F6 Fe1 Mn2 (P4_2/mnm) by r²SCAN => shear modulus 30 GPa, Young's modulus 82 GPa